Calculated properties

We ran DFT-PBEsol on SiRu2O6 [P-31m] (remark: doubtful) and found that its enthalpy of formation is -1.51 eV atom⁻¹.
We ran PET-OMat-S (machine-learned potential) on La6Tl4AlGa [C2/m] and found that its enthalpy of formation is -0.42 eV atom⁻¹.
We ran TPSS on Sn2SiGe3 [P3m1] and found that its enthalpy of formation is 0.09 eV atom⁻¹.
We ran DFT (LDA) on ScZnPO [P4/nmm] (remark: doubtful: it includes the strain energy of another functional's geometry) and found that its enthalpy of formation is -1.86 eV atom⁻¹.
When Ti2PtAl3 [P3m1] is calculated with hybrid DFT (HSE06), the enthalpy of formation is -0.41 eV atom⁻¹.
We ran vdW-DF-cx on Cd2BeS2Te [P3m1] and found that its enthalpy of formation is -0.46 eV atom⁻¹.
We ran DFT (r2SCAN) on Ti2PdZn [I4/mmm] and found that its enthalpy of formation is -0.36 eV atom⁻¹.
When Rb2V2BrCl5 [Amm2] is calculated with WC (remark: not the ground state; doubtful: it includes the strain energy of another functional's geometry), the enthalpy of formation is -1.52 eV atom⁻¹.
We ran hybrid DFT (HSE06) on CrPd2 [Fmmm] and found that its enthalpy of formation is -0.29 eV atom⁻¹.
We ran BEEF-vdW on spinel cadmium gallium oxide [Fd-3m] and found that its enthalpy of formation is -1.67 eV atom⁻¹. In experiments on CdGa2O4 (Fd-3m), the formation enthalpy is -324.1 kcal/mol, or -2.008 eV/atom (298 K).
When SeAs2O6F2 [P-3] is calculated with rVV10, the enthalpy of formation is -1.17 eV atom⁻¹.
When Ta2NbRu [Fm-3m] is calculated with hybrid DFT (HSE06) (remark: doubtful: it includes the strain energy of another functional's geometry), the enthalpy of formation is -0.36 eV atom⁻¹.
We ran DFT (r2SCAN) on YAgAu2 [I4/mmm] and found that its enthalpy of formation is -0.65 eV atom⁻¹.
We ran hybrid DFT (HSE06) on ScPdAg [P63/mmc] (remark: doubtful: it includes the strain energy of another functional's geometry) and found that its enthalpy of formation is -0.67 eV atom⁻¹.
When BaPtGa [P-6m2] is calculated with rSCAN (remark: doubtful: it includes the strain energy of another functional's geometry), the enthalpy of formation is -0.79 eV atom⁻¹.
We ran DFT-PBEsol on Ta2WRu3 [Amm2] and found that its enthalpy of formation is -0.07 eV atom⁻¹.